First-principles data

We ran HSE06 on r2SCAN geometries on an O atom (bonded to 1 In and 3 Zn; 2.99 Å from the defect) at an O vacancy (charge +2; the missing O was bonded to 2 In and 2 Zn; nearest metals Zn at 2.2 Å, In at 2.5 Å, Zn at 2.6 Å, In at 2.6 Å and Zn at 3.3 Å) in amorphous In-Zn oxide (In:Zn = 1:2) (remark: such values missed their lab check; a learned potential made the glass) and found that its quadrupole coupling C_Q of ¹⁷O is 3.07 MHz.

We ran r2SCAN+rVV10//rev-vdW-DF2 on the reaction Ru(EtCp)(dmpd)* → Ru(cyclo[C(CHCH3)CHCHCHCH])(dmpd)* + H* on Ru(0001) precovered with 7.5 CO per nm² (1.59 nm² cell, dmpd: 2,4-dimethylpentadienyl) (remark: the same calculation in rev-vdW-DF2 missed its lab check on clean surfaces' barriers) and found that its activation barrier from the adsorbed reactant is 0.43 eV and its energy of the transition state less that on the clean surface, both relative to the gas is -0.23 eV.

We ran ωB97X-D3(BJ) on the gas-phase formation of ScH2Cl and SiH3Cl from ScHCl2 and SiH4 via ligand exchange and found that its Sc-H distance (new bond in the first product) is 1.81 Å, its Sc-H Mayer bond order (new bond in the first product) is 0.96, its Hirshfeld charge on the Sc in the first product is 0.72 e, its Si-Cl distance (new bond in the second product) is 2.05 Å, its Si-Cl Mayer bond order (new bond in the second product) is 1.13 and its Hirshfeld charge on the Si in the second product is 0.34 e.

We ran HSE06 on Sc on Zr's site next to Ta on Zr's site in monoclinic ZrO2 [P21/c] (charge -1, spin 1/2, about C1 symmetry, nucleus: Sc with 7 O at 2.07 to 2.36 Å, part of the defect, 3.27 Å from the atom with the most spin) and found that its net spin on the atom (in its Voronoi cell) is 0.001 electrons and its net d spin on the atom (in its PAW sphere) is 0.001 electrons.

We ran transition-state theory on HSE06-D3(BJ)//r2SCAN+rVV10 on the reaction O-Zr(NMe2)3* + H2S → O-Zr(NMe2)2(SH)* + HNMe2 (co-reactant's ligand exchange; following O-H* + Zr(NMe2)4 → O-Zr(NMe2)3* + HNMe2; the grafted Zr is bonded to one O and one OH of the surface) on (101) face of α-cristobalite (SiO2) bearing 4.9 single silanols (≡Si–OH) per square nanometre (1.63 nm² cell) (remark: r2SCAN+rVV10 missed its lab check on barriers; the products lie above the transition state; the starting surface has a lower form) and found that its log10 of the rate constant of crossing the barrier in s⁻¹ (from the adsorbed state, 300 °C) is 9.9 and its log10 of the rate constant of crossing the barrier in s⁻¹ (from the adsorbed state, 400 °C) is 10.2.

We ran HSE06 on F on Te's site in Bi3SbTe6 [R-3m] (an ordered alloy, on the 3a site with 6 Bi neighbours at a mean 3.26 Å) and found that its distance from the F atom to its nearest neighbour, Bi (charge +1) is 2.49 Å, its displacement of the F atom from the lattice site (charge +1) is 1.20 Å, its distance from the F atom to its nearest neighbour, Bi (charge -1) is 2.56 Å and its displacement of the F atom from the lattice site (charge -1) is 1.31 Å.

When the reaction O-H* + (O)2Ta(NtBu)(NEt2)* → (O)3Ta(NtBu)* + HNEt2 (later ligand exchange; following O-H* + Ta(NtBu)(NEt2)3 → O-Ta(NtBu)(NEt2)2* + HNEt2 and then O-H* + O-Ta(NtBu)(NEt2)2* → (O)2Ta(NtBu)(NEt2)* + HNEt2; the grafted Ta is bonded to two O and one OH of the surface) on hydroxylated α-Al2O3(0001), with 15.3 bridging OH per nm² (1.37 nm² cell) is calculated with rev-vdW-DF2//r2SCAN+rVV10 (remark: not checked against measurements), the reaction energy (to the separated products) is 0.56 eV, the reaction energy (to the adsorbed products, before desorption) is -0.46 eV and the desorption energy of the gaseous product is 1.02 eV.

When Cr diffusion by exchange with a vacancy in cubic AlRu [Pm-3m] (on Al's site, paired with a vacancy of Al) is calculated with RPBE on r2SCAN geometries (remark: not checked against measurements; the vacancy wasn't relaxed in its final electronic state; in the lowest pair an atom of Ru has filled the Al vacancy and left its own site empty), the solute-vacancy binding energy (positive if they attract) is 0.01 eV.

We ran CCSD(T)//ωB97X-D3(BJ) on the gas-phase dipolar dissociation e⁻ + Ni(CO)(PF3) → Ni(PF3)⁻ + CO⁺ + e⁻ (remark: not checked against measurements; some of this molecule's thresholds have a large triples correction; spin-contaminated) and found that its thermochemical threshold energy at 0 K is 15.17 eV.

We ran G0W0@ωB97X-D3(BJ)//ωB97X-D3(BJ) on gaseous PtCl(CO)2 (name: dicarbonylchloroplatinum) (remark: not checked against measurements) and found that its binding energy of occupied level 7 (counted from the highest, with levels of like energy grouped) is 11.2 eV, its binding energy of occupied level 8 (counted from the highest, with levels of like energy grouped) is 11.6 eV, its binding energy of occupied level 9 (counted from the highest, with levels of like energy grouped) is 11.6 eV, its binding energy of occupied level 10 (counted from the highest, with levels of like energy grouped) is 12.1 eV, its binding energy of occupied level 11 (counted from the highest, with levels of like energy grouped) is 12.2 eV and its binding energy of occupied level 12 (counted from the highest, with levels of like energy grouped) is 13.2 eV.

We ran transition-state theory on r2SCAN+rVV10 with PBEsol's prefactor on isolated Ta(ads) at step B (triangular microfacet) of Hf(0001) (remark: this method missed its lab check on barriers; the adatom is metastable, as it's lower once it enters or rearranges the surface; the slab's magnetism may be an artefact; the prefactor is assumed, and may be tenfold off) and found that its rate per path of descending the step by exchange (25 °C) is 4.3e+09 s⁻¹, its rate per path of descending the step by exchange (100 °C) is 1.4e+10 s⁻¹ and its rate per path of descending the step by exchange (250 °C) is 5e+10 s⁻¹.

We ran r2SCAN on Ge segregant at the Σ11 (113)[1-10] STGB in fcc Ir (most stable site, one solute atom per 0.86 nm²) and found that its shortest Ge-Ir distance from the solute is 2.49 Å, its Bader charge of the Ge solute is 0.71 e and its Voronoi volume of the Ge solute is 14.6 Å³.